Q: What does B3LYP give for triclinic Cu15CdZnB15S32 (P1, triclinic)?
A: The crystallographic density Dx is 3.93 g/cc and the energy above the lowest-energy combination of other phases is 92 meV per atom.

Experiment gives CuAlTe2 (chalcopyrite, I-42d) a density of 5.5 g/cm³.
Task: estimate the r2SCAN+rVV10 result for orthorhombic CuAlTe2 (copper aluminium ditelluride) (Pna2_1, orthorhombic).
Answer: crystallographic density Dx 5.31 g/cc, energy above the lowest-energy combination of other phases 8 meV per atom and cohesion energy 3.61 eV atom⁻¹

Q: What does DFT (r2SCAN) give for orthorhombic Bi3GeVMoO12 (Fdd2, orthorhombic)?
A: The crystallographic density Dx is 6.44 g/cc and the cohesion energy is 4.91 eV atom⁻¹.

When GeTe (R3m) is measured, the density is 6.14 g/cm³.
Q: What does vdW-DF3-opt2 give for alpha-germanium(II) telluride?
A: The crystallographic density Dx is 6.07 g/cc and the energy above the lowest-energy combination of other phases is -52 meV per atom.

Q: What does r2SCAN+rVV10 give for tetragonal KLaZn2Sb2O (P4/nmm, tetragonal)?
A: The crystallographic density Dx is 5.69 g/cc, the energy above the lowest-energy combination of other phases is 42 meV per atom, the cohesion energy is 3.72 eV atom⁻¹ and the Fermi-level density of states is 0.05 per eV per atom.

Task: estimate the DFT (PBEsol) result for tetragonal CdB14As4P12 (P-42m, tetragonal).
Answer: crystallographic density Dx 3.82 g/cc and energy above the lowest-energy combination of other phases 35 meV per atom

Q: What does r2SCAN+D4 give for trigonal YAgThTe4 (P31m, trigonal)?
A: The crystallographic density Dx is 6.31 g/cc.

Task: estimate the DFT (r2SCAN) result for monoclinic Cd2RuCl6 (C2/m, monoclinic).
Answer: crystallographic density Dx 4.08 g/cc, energy above the lowest-energy combination of other phases 26 meV per atom and cohesion energy 2.90 eV atom⁻¹

Task: estimate the r2SCAN+rVV10 result for orthorhombic Sc4SbAs3 (Pmm2, orthorhombic) (ISPIN = 1).
Answer: crystallographic density Dx 4.97 g/cc, cohesion energy 4.77 eV atom⁻¹ and Fermi-level density of states 0.27 per eV per atom

In experiments on Zn2GeO4 (R-3), the density is 4.82 g/cm³ (hexagonal).
Q: What does r2SCAN+rVV10 give for Zn2GeO4 (R-3)?
A: The crystallographic density Dx is 4.82 g/cc, the energy above the lowest-energy combination of other phases is 38 meV per atom and the cohesion energy is 4.46 eV atom⁻¹.

Q: What does DFT (r2SCAN) give for monoclinic TlV3S6 (Cm, monoclinic)?
A: The crystallographic density Dx is 4.02 g/cc, the energy above the lowest-energy combination of other phases is 17 meV per atom, the cohesion energy is 4.40 eV atom⁻¹ and the Fermi-level density of states is 0.31 per eV per atom.

Measurements on Cs3Gd2I9 (P63/mmc) find a density of 4.7 g/cm³ (Ce-doped).
Q: What does r2SCAN+rVV10 give for hexagonal Cs3Gd2I9 (P6_3/mmc, hexagonal)?
A: The crystallographic density Dx is 4.78 g/cc, the energy above the lowest-energy combination of other phases is 4 meV per atom and the cohesion energy is 3.42 eV atom⁻¹.

Task: estimate the r2SCAN+rVV10 result for monoclinic Ta3O6N (Cc, monoclinic).
Answer: crystallographic density Dx 9.11 g/cc, energy above the lowest-energy combination of other phases 79 meV per atom and cohesion energy 7.48 eV atom⁻¹

Task: estimate the r2SCAN+rVV10 result for triclinic CsLi2TlTiO4 (P1, triclinic).
Answer: crystallographic density Dx 5.25 g/cc, energy above the lowest-energy combination of other phases 50 meV per atom and cohesion energy 4.79 eV atom⁻¹

Task: estimate the r2SCAN+U result for FeAl5B3As8O32(AsO4) (C2).
Answer: crystallographic density Dx 3.60 g/cc and energy above the lowest-energy combination of other phases 25 meV per atom

Task: estimate the DFT (r2SCAN) result for hexagonal VW3C4 (P6_3/mmc, hexagonal).
Answer: crystallographic density Dx 13.47 g/cc, energy above the lowest-energy combination of other phases 55 meV per atom, cohesion energy 7.61 eV atom⁻¹ and Fermi-level density of states 0.25 per eV per atom

Q: What does DFT (r2SCAN) give for monoclinic LiNb5O8 (P2_1/c, monoclinic)?
A: The crystallographic density Dx is 5.31 g/cc, the energy above the lowest-energy combination of other phases is 124 meV per atom and the cohesion energy is 6.50 eV atom⁻¹.

Task: estimate the DFT (r2SCAN) result for tetragonal Ba2YRe2Co2Si4 (I-4m2, tetragonal).
Answer: crystallographic density Dx 6.41 g/cc, cohesion energy 5.10 eV atom⁻¹ and Fermi-level density of states 0.633 per eV per atom

Q: What does DFT (r2SCAN) give for monoclinic La2MnTaO6 (P2_1/c, monoclinic)?
A: The crystallographic density Dx is 7.63 g/cc, the energy above the lowest-energy combination of other phases is 111 meV per atom and the cohesion energy is 6.75 eV atom⁻¹.

Q: What does r2SCAN+rVV10 give for KWS3 (P-1) (no spin)?
A: The crystallographic density Dx is 4.21 g/cc and the cohesion energy is 4.68 eV atom⁻¹.

Task: estimate the r2SCAN+rVV10 result for rhombohedral Li2Cd2S3 (R-3m, rhombohedral).
Answer: crystallographic density Dx 4.44 g/cc, energy above the lowest-energy combination of other phases 33 meV per atom and cohesion energy 3.23 eV atom⁻¹

Measurements on SnS (Pnma) find a cohesive energy of 682 kJ/mol (heats of formation). Measurements on SnS (orthorhombic, Pnma) find a density of 5.22 g/cm³ (298 K).
Q: What does r2SCAN+rVV10 give for NaCl-type stannous sulfide?
A: The crystallographic density Dx is 5.19 g/cc, the energy above the lowest-energy combination of other phases is 90 meV per atom, the cohesion energy is 3.70 eV atom⁻¹ and the Fermi-level density of states is 0.01 per eV per atom.

Task: estimate the DFT (r2SCAN) result for monoclinic Sc2Hf3P6 (C2/m, monoclinic).
Answer: crystallographic density Dx 6.18 g/cc, energy above the lowest-energy combination of other phases 83 meV per atom, cohesion energy 5.69 eV atom⁻¹ and Fermi-level density of states 0.15 per eV per atom

Q: What does DFT (r2SCAN) give for rhombohedral LiMgTiSbO6 (R3, rhombohedral)?
A: The crystallographic density Dx is 4.60 g/cc and the cohesion energy is 5.27 eV atom⁻¹.

Q: What does r2SCAN+rVV10 give for tetragonal BiPtI (P4/nmm, tetragonal)?
A: The crystallographic density Dx is 10.40 g/cc, the energy above the lowest-energy combination of other phases is 80 meV per atom, the cohesion energy is 3.64 eV atom⁻¹ and the Fermi-level density of states is 0.29 per eV per atom.

Task: estimate the DFT (r2SCAN) result for hexagonal Y2TaSnC2 (P6_3/mmc, hexagonal).
Answer: crystallographic density Dx 7.95 g/cc, cohesion energy 6.47 eV atom⁻¹ and Fermi-level density of states 0.198 per eV per atom

Q: What does DFT (r2SCAN) give for monoclinic Cs2BaSiO4 (C2/m, monoclinic)?
A: The crystallographic density Dx is 4.96 g/cc and the cohesion energy is 5.07 eV atom⁻¹.

Task: estimate the r2SCAN+rVV10 result for triclinic NiW5Mo2S14 (P1, triclinic).
Answer: crystallographic density Dx 6.97 g/cc, energy above the lowest-energy combination of other phases 23 meV per atom and cohesion energy 5.51 eV atom⁻¹

Q: What does DFT (r2SCAN) give for Zr3Bi (Cmcm)?
A: The crystallographic density Dx is 8.38 g/cc, the energy above the lowest-energy combination of other phases is 25 meV per atom, the cohesion energy is 5.14 eV atom⁻¹ and the Fermi-level density of states is 0.81 per eV per atom.

Q: What does DFT (r2SCAN) give for Ti6ON (P-31c)?
A: The crystallographic density Dx is 4.84 g/cc, the energy above the lowest-energy combination of other phases is 17 meV per atom, the cohesion energy is 5.77 eV atom⁻¹ and the Fermi-level density of states is 0.48 per eV per atom.

Task: estimate the DFT (r2SCAN) result for tetragonal Lu2SnS4 (P4_12_12, tetragonal).
Answer: crystallographic density Dx 5.44 g/cc, energy above the lowest-energy combination of other phases 71 meV per atom and cohesion energy 5.09 eV atom⁻¹

Task: estimate the DFT (r2SCAN) result for orthorhombic Ta3MoNi2 (Fmm2, orthorhombic).
Answer: crystallographic density Dx 13.89 g/cc, energy above the lowest-energy combination of other phases 76 meV per atom, cohesion energy 6.65 eV atom⁻¹ and Fermi-level density of states 0.77 per eV per atom